r²SCAN+U gives monoclinic MnNbVO6 (Cm) a maximum phonon frequency of 906 cm-1, a highest LO phonon frequency at Γ of 906 cm-1, an arithmetic mean of the phonon frequencies of 376 cm-1, a Debye characteristic temperature from the first moment of the phonon spectrum of 721 K, a maximum phonon gap of 16 cm-1 and a zero-point vibrational energy (ZPVE) of 69.9 meV per atom. r²SCAN+rVV10 gives monoclinic Cr3MoSe8 (Pm) (remark: may be too low, without LO-TO splitting) a maximum phonon frequency of 349 cm-1. r²SCAN+U predicts that monoclinic KLi3Fe(C2O4)3 (C2/c) has a maximum phonon frequency of 1725 cm-1, a highest LO phonon frequency at Γ of 1722 cm-1, an arithmetic mean of the phonon frequencies of 572 cm-1, a Debye characteristic temperature from the first moment of the phonon spectrum of 1098 K, a maximum phonon gap of 409 cm-1 and a zero-point vibrational energy (ZPVE) of 106.4 meV per atom. r²SCAN+rVV10 predicts that rhombohedral Ag2TeCl6 (R-3) has a maximum phonon frequency of 279 cm-1, a highest LO phonon frequency at Γ of 279 cm-1, an arithmetic mean of the phonon frequencies of 127 cm-1, a Debye characteristic temperature from the first moment of the phonon spectrum of 244 K, a maximum phonon gap of 30 cm-1 and a zero-point vibrational energy (ZPVE) of 23.7 meV per atom. r²SCAN+rVV10 gives Ce(SO4)2·4H2O (Fddd) a maximum phonon frequency of 3473 cm-1, an arithmetic mean of the phonon frequencies of 878 cm-1, a Debye characteristic temperature from the first moment of the phonon spectrum of 1684 K, a maximum phonon gap of 1589 cm-1, a zero-point vibrational energy (ZPVE) of 163.3 meV per atom and a specific heat at constant volume at 298 K of 0.771 J/g·K. r²SCAN+rVV10 gives tetragonal Na4SnSe4 (P-421c) a maximum phonon frequency of 253 cm-1, a highest LO phonon frequency at Γ of 253 cm-1, an arithmetic mean of the phonon frequencies of 137 cm-1, a Debye characteristic temperature from the first moment of the phonon spectrum of 262 K, a maximum phonon gap of 13 cm-1 and a zero-point vibrational energy (ZPVE) of 25.4 meV per atom. r²SCAN+U predicts that triclinic CrSiF6 (P-1) has a maximum phonon frequency of 894 cm-1, a highest LO phonon frequency at Γ of 894 cm-1, an arithmetic mean of the phonon frequencies of 367 cm-1, a Debye characteristic temperature from the first moment of the phonon spectrum of 705 K, a maximum phonon gap of 47 cm-1 and a zero-point vibrational energy (ZPVE) of 68.3 meV per atom. DFT-r2SCAN predicts that monoclinic Ca2YIrO6 (P21/c) (remark: has imaginary modes; may be too low, without LO-TO splitting) has a maximum phonon frequency of 743 cm-1.